Computed values

compound & space group & system & theory & result \\
\hline
tetragonal ordered ZnSe$_{0.2}$S$_{0.8}$ & #119 & Se self-interstitial, growth conditions giving the lowest defect formation energy & r2SCAN with HSE06 band edges & formation energy with the Fermi level at midgap 2.82 eV \\
trigonal PtCs$_2$C$_2$ & #164 & substitutional Al on the C site & r2SCAN with HSE06 band edges & number of unpaired electrons in the +1 charge state 0.00; number of unpaired electrons in the 0 charge state 1; number of unpaired electrons in the -1 charge state 0.00 \\